Simulation summary

compound; symmetry; case; functional; remark; result
GeSi2C2Sn; P3m1; -; PET-MAD-S 1.6 (machine-learned potential); -; formation energy 0.36 eV per atom
PtSe2 (platinum diselenide); -; ultrathin sheet; DFT (PBEsol); -; electron affinity 4.35 eV
MgFeO3; R-3; -2% [0001] uniaxial strain; DFT (PBEsol); -; "density of states within about 0.2 eV of the Fermi level 0.547 states/eV per atom; spin polarisation near the Fermi level -100 %; largest spin moment on one atom 1.579 μB; energy relative to the unstrained cell 2.524 meV/atom; uniaxial stress, positive in tension -4.312 GPa"
HfVS4; P-6m2; alternating spin-up and spin-down (0001) planes; vdW-DF-C09; -; magnetic moment 0.00 μB per atom
TiNbW2Co8; P3m1; (11-20)-plane biaxial strain: +0.75%; DFT (PBEsol); -; "lattice constant a 4.664 Å; lattice constant c 7.614 Å; density 11.42 g/cm³; mean distance to the nearest neighbour 2.431 Å; shortest distance from Ti to its first shell of neighbours 2.690 Å; longest distance from Ti to its first shell of neighbours 2.874 Å"
InAuCuSn; P3m1; -; DFT-LDA; doubtful: it includes the strain energy of another functional's geometry; formation energy -0.17 eV per atom
VReS3Se; P3m1; -; optB88-vdW; doubtful: it includes the strain energy of another functional's geometry; formation energy -0.66 eV per atom
fluorite TiO2; Fm-3m; -; SevenNet-0 (machine-learned potential); -; energy relative to the P21/c structure 149.2 meV/atom